Simulation summary

crystal; symmetry; method; result
RhIr3; Cmmm; r²SCAN; "color coordinate L* 90; a* (CIELAB colour) 0.00; yellowness (b*) 0.00; chroma C* 0.00"
NiRhGaAl; Pmmm; r²SCAN; "Ni–Ga nearest-neighbor distance 2.55 Å; Rh–Al nearest-neighbor distance 2.55 Å"
BaB2C2; I4/mcm; r2SCAN shifted to the HSE06 gap; "long-wavelength index of refraction 3.27; ε_inf 10.7; 589 nm refractive index 1.98; birefringence in the long-wavelength limit 0.899; optical anisotropy Δn (589 nm) 0.462; photon energy at which the direct absorption coefficient reaches 1 μm⁻¹ 1.44 eV"
Ba2Ti3Nb4O18; P21/c; HSE; "computed minimum direct band gap 4.44 eV; computed band gap in the presence of spin-orbit coupling 4.35 eV"
CdFe3(CO3)4; P1; r2SCAN+U; V/N 10.5 Å^3/atom
Y3Ir; Pnma; r²SCAN; "electron occupation of the 4d subshell per yttrium atom 2.0; Y 4d-band center vs. EF (occupied states) -1.76 eV; electron occupation of the 5d subshell per iridium atom 8.1; Ir 5d-band center vs. EF (occupied states) -2.85 eV"
CoMnIO6; P-31c; r2SCAN+U; "Vzz(Co) -0.69 ×10²¹ V/m²; electric field gradient asymmetry η at the cobalt nucleus 0.00; modulus of the cobalt nuclear quadrupole coupling e²Qq/h 7.01 MHz; position of the highest-frequency peak in the cobalt NQR spectrum 1.50 MHz; Vzz(Mn) -1.53 ×10²¹ V/m²; electric field gradient asymmetry η at the manganese nucleus 0.00"
BaNiCu; P21/m; r2SCAN+rVV10; elastic constant C46 -0.7 GPa
Cs6O2Te; P31m; HSE; computed band gap 2.48 eV
Mg2Ag2Al; Immm; r²SCAN; "average QTAIM charge of Mg 1.54 e; average QTAIM charge of Ag -1.87 e; average QTAIM charge of Al 0.67 e"
Tl3Bi3PaSe8; R-3m; r2SCAN+rVV10; energy offset ΔE to the next same-spin valence band 0.97 eV
Ir2ZnGa2; P4/mbm; r²SCAN; ΔHf -0.38 eV/atom